Calculated properties

Crystal & Symmetry & Theory & Result & observed \\
\hline
rutile tin dioxide & - & r²SCAN+rVV10 & DOS effective mass of electrons m_de 0.22 m_0; m*_DOS,h 1.49 m_0; closest approach in energy of the next band to the lowest conduction band in the vicinity of the CBM 4.88 eV; minimum directional electron effective mass 0.20 m_0; heaviest principal electron mass 0.24 m_0; absolute CBM offset between spin channels 0.00 eV & electron mass = 0.3 m_e (density-of-states) \\
diindium pentatelluride (In₂Te₅) & C2/c, #15 & a calculation of effective masses (r²SCAN on HSE06+D3's structure, without spin-orbit coupling) & DOS effective mass of electrons m_de 0.80 m_0; m*_DOS,h 1.50 m_0; average hole effective mass 0.55 m_0; closest approach in energy of the next band to the lowest conduction band in the vicinity of the CBM 0.00 eV; minimum directional electron effective mass 0.47 m_0; heaviest principal electron mass 1.68 m_0 & - \\
alpha-zirconium sulfate & - & r²SCAN+rVV10 & DOS effective mass of electrons m_de 4.79 m_0; m*_DOS,h 6.73 m_0; closest approach in energy of the next band to the lowest conduction band in the vicinity of the CBM 0.00 eV; minimum directional electron effective mass 0.70 m_0; heaviest principal electron mass 27.54 m_0; absolute CBM offset between spin channels 0.00 eV & - \\
Sr₄As₂O & I4/mmm, #139 & r²SCAN+rVV10 & DOS effective mass of electrons m_de 0.35 m_0; m*_DOS,h 2.24 m_0; closest approach in energy of the next band to the lowest conduction band in the vicinity of the CBM 0.64 eV; minimum directional electron effective mass 0.23 m_0; heaviest principal electron mass 0.88 m_0; absolute CBM offset between spin channels 0.00 eV & - \\